First-principles data

compound & space group & system & method & result \\
\hline
VTaO$_{4}$ (vanadium tantalum oxide) & P2/c, monoclinic & neutral vanadium on the Ta site, 24-atom supercell & r²SCAN & average nearest-neighbor outward relaxation at the defect site -0.010 angstrom; largest host-atom relaxation distance 0.117 angstrom \\
intermetallic Fe$_{2}$Co & P$\bar{3}$m1, trigonal & - & r²SCAN & magnetization M 2.44 μ_B/atom \\